Calculated properties

DD-r2SCANH with spin-orbit coupling predicts that LuWO4Cl in P-1 has a computed VBM–CBM gap of 6.1 eV.